Calculated properties

The (100) surface of K2S3 (Cmc21) (10.7 Å film) was studied in PBE0@PBE, where its calculated electronic band gap equals 3.24 eV.
InGaAlP3 (Cm) was studied in DFT (LDA), where its calculated widest band gap in the vicinity of the Fermi level equals 1.300 eV and its calculated energy gap between occupied and unoccupied states equals 1.300 eV.